hybrid DFT (HSE06) run on Ni₃CoV₄Si₄ (No. 25), under 6 GPa pressure finished: density of states within about 0.4 eV of the Fermi level = 0.298 states/eV per atom
r²SCAN+D3(BJ) run on C₁₈H₁₀F₂N₂Se₄ (No. 2) finished: density of states within about 0.4 eV of the Fermi level = 0.091 states/eV per atom
DFT (r2SCAN) run on Sr2NiO4 (I4/mmm), spins alternating (101) planes finished: density of states within about 0.4 eV of the Fermi level = 0.830 states/eV per atom, spin polarisation near the Fermi level = -13.98 %, largest spin moment on one atom = 0.421 μB
hybrid DFT (HSE06) run on BiIn₂Se (No. 65) finished: density of states within about 0.4 eV of the Fermi level = 0.290 states/eV per atom
DFT (LDA) run on Al₈Cu₃Ru (No. 21) finished: density of states within about 0.4 eV of the Fermi level = 0.405 states/eV per atom
hybrid DFT (HSE06) run on CaCu2O3 (Pmmn), -0.5% biaxial strain in the (001) plane finished: density of states within about 0.4 eV of the Fermi level = 0.198 states/eV per atom, energy relative to the unstrained cell = 0.352 meV/atom, mean in-plane stress, positive in tension = -0.972 GPa
DFT (r2SCAN) run on Cu₄Ni₅Ge₂Sb (No. 156) finished: density of states within about 0.4 eV of the Fermi level = 0.469 states/eV per atom
hybrid DFT (HSE06) run on Pd2TeSe3 (Pc) finished: density of states within about 0.4 eV of the Fermi level = 0.462 states/eV per atom
DFT (r2SCAN) run on Cr₃WV₄N₄ (No. 38), lattice parameters set to Nb₄WCr₃N₄ values finished: density of states within about 0.4 eV of the Fermi level = 0.647 states/eV per atom
mBEEF run on ordered Hf₀.₂₅Zr₀.₅Ti₀.₂₅N (No. 5) finished: density of states within about 0.4 eV of the Fermi level = 0.356 states/eV per atom
DFT (r2SCAN) run on PbCu₄SiS₄Se₂ (No. 8), biaxial ε∥ = -1.2%, (001) plane finished: density of states within about 0.4 eV of the Fermi level = 0.315 states/eV per atom, energy relative to the unstrained cell = 2.073 meV/atom, mean in-plane stress, positive in tension = -1.390 GPa
N12 run on GaCoZr₄ (No. 124) finished: density of states within about 0.4 eV of the Fermi level = 1.293 states/eV per atom
DFT (LDA) run on RuSi₂ (No. 71) finished: density of states within about 0.4 eV of the Fermi level = 0.218 states/eV per atom
TM run on Ti4ZrSe10 (P-3m1), +2.25% shear strain between [1-100] and [11-20] finished: density of states within about 0.4 eV of the Fermi level = 0.329 states/eV per atom
DFT-PBEsol run on Au₂Pd (No. 69) finished: density of states within about 0.4 eV of the Fermi level = 0.455 states/eV per atom
DFT (r2SCAN) run on CrWO₆ (No. 129) finished: density of states within about 0.4 eV of the Fermi level = 0.112 states/eV per atom
DFT-PBEsol run on Ni₂CoRuSi₈ (No. 166), under 9 GPa pressure finished: density of states within about 0.4 eV of the Fermi level = 0.248 states/eV per atom
SOGGA11 run on Ag10Te4SeS (C2), at 6 GPa finished: density of states within about 0.4 eV of the Fermi level = 0.371 states/eV per atom
DFT-PBEsol run on AuAgFe₄Y₆ (No. 139) finished: density of states within about 0.4 eV of the Fermi level = 1.246 states/eV per atom, spin polarisation near the Fermi level = -51.39 %, shear modulus (Hill average) = 29.28 GPa, Young's modulus (Hill average) = 77.43 GPa, elastic constant C11 = 108.2 GPa, elastic constant C12 = 43.83 GPa
DFT (r2SCAN) run on ordered V₃Te₀.₅Se₀.₅ (No. 147) finished: density of states within about 0.4 eV of the Fermi level = 0.604 states/eV per atom, energy relative to the Pm-3 order = -11.74 meV/atom
SOGGA run on CrBaF₆ (No. 166), spin polarisation off finished: density of states within about 0.4 eV of the Fermi level = 1.035 states/eV per atom
rev-vdW-DF2 run on PtMo₃S₇Te (No. 6) finished: density of states within about 0.4 eV of the Fermi level = 0.167 states/eV per atom
rev-vdW-DF2 run on Mo2Re2S7Te (Pm) finished: density of states within about 0.4 eV of the Fermi level = 0.511 states/eV per atom
DFT (LDA) run on FeVAs₂ (No. 26), moments aligned in the same direction finished: density of states within about 0.4 eV of the Fermi level = 0.897 states/eV per atom, spin polarisation near the Fermi level = -15.03 %, largest spin moment on one atom = 0.918 μB